formula	space group	system	theory	result
CuGeF4	C2/c	under an applied pressure of 6 GPa	r2SCAN	unit-cell edge length a 6.770 Å; length of lattice vector b 10.82 Å; cell parameter along the c axis 4.923 Å; mass density 4.871 g/cm³; average nearest-neighbor distance ⟨dNN⟩ 1.933 Å; shortest F–neighbor distance in the first coordination shell 1.848 Å
ScCu4Sn	F-43m	-	LDA (VWN)	calculated bandgap energy 0.00 eV